DFT results

1. Ag2GeTe3 (space group Imm2), (101) surface: r2SCAN+rVV10 surface formation energy 0.39 J/m²
2. Ag₂HgGeTe₂Se₂ (space group C2, #5): r2SCAN+rVV10 mass density 6.59 g/cm³, formation energy with respect to competing phases 30 meV per atom, E_coh per atom 2.83 eV per atom
3. Sn₂O₃ (space group R-3, #148): HSE computed E_g^dir 3.51 eV
4. (100) BaPd₂SnSb surface (space group P2₁/m, #11): r²SCAN E_vac − E_F 3.76 eV